{"formula": "clean NiSi(010) (Pnma setting, b the shortest axis)", "case": "surface Ni atom (bonded to 6 Si, and to Ru of the adsorbate; 1.2 Å below the adsorbate-free surface's top heavy atom) beside intact adsorbed RuO4, θ = 0.89 nm⁻²", "xc": "r2SCAN+rVV10", "remark": "the thin slab distorts; the surface is metastable, as it has a lower form; partly dissociated, with a bond stretched by over 18%; at best metastable, as a reacted form is lower", "shortest bond length Ni-Si [Å]": 2.33, "longest bond length Ni-Si [Å]": 2.62, "bond length Ni-Ru (to the adsorbate) [Å]": 2.76}